Calculated properties

Calculations on titanium dioxide (Fd-3m) with r2SCAN yield a formation energy from the elements of -3.2 eV atom⁻¹. In the lab, TiO2 (rutile, P42/mnm) shows a formation enthalpy of -944 kJ/mol (298.15 K). With r²SCAN+rVV10, we obtain for In$_2$SeS (C2/c) an electron density-of-states effective mass of 0.51 m0, a m*$_e$ along the lightest axis of 0.14 m0, an effective electron mass m$_n$* in the direction of largest mass of 0.93 m0, an energy of the next band above the CBM at the same k-point, relative to the CBM of 0.59 eV, a DOS effective mass m$_d$* for holes of 1.11 m0 and a lowest hole effective mass in any crystal direction of 0.23 m0.